Simulation summary

Q: What does Boltzmann equation in r²SCAN, with Ca's mass set to 87.6 give for SrCaCo2N2 [P4/mmm] (temperature: 300, mass of: Ca, mass: 87.6) (remark: without scattering by spins)?
A: The lattice thermal conductivity along b at 300 K by the Boltzmann equation in r2SCAN, with one element's mass changed is 9.66 W/(m K) and the lattice thermal conductivity along c at 300 K by the Boltzmann equation in r2SCAN, with one element's mass changed is 59.97 W/(m K).

Q: What does Boltzmann equation in r²SCAN, with Ta's mass set to 92.9 give for CeHfTaO6 [P312] (temperature: 300, mass of: Ta, mass: 92.9) (remark: without scattering by spins)?
A: The lattice thermal conductivity along b at 300 K by the Boltzmann equation in r2SCAN, with one element's mass changed is 5.66 W/(m K) and the lattice thermal conductivity along c at 300 K by the Boltzmann equation in r2SCAN, with one element's mass changed is 4.34 W/(m K).

Task: estimate the Boltzmann equation in r²SCAN, with Eu's mass set to 87.6 result for Sr2EuMgSi2O8 [P21/c] (temperature: 300, mass of: Eu, mass: 87.6) (remark: without scattering by spins).
Answer: lattice thermal conductivity along b at 300 K by the Boltzmann equation in r2SCAN, with one element's mass changed 1.68 W/(m K) and lattice thermal conductivity along c at 300 K by the Boltzmann equation in r2SCAN, with one element's mass changed 1.61 W/(m K)